Sr$_2$CdO$_3$ [#139]
functional: r2SCAN
remark: without LO-TO splitting
top zone-centre optical mode: 486 cm⁻¹

PtAg$_5$ [#187]
functional: PET-OMat-S (machine-learned potential)
remark: without LO-TO splitting
top zone-centre optical mode: 166 cm⁻¹

TiPd$_2$ [#139]
functional: vdW-DF2
remark: without LO-TO splitting
top zone-centre optical mode: 189 cm⁻¹

I2Br [C2], +2% uniaxial strain along [010]
functional: rVV10
remark: without LO-TO splitting
top zone-centre optical mode: 158 cm⁻¹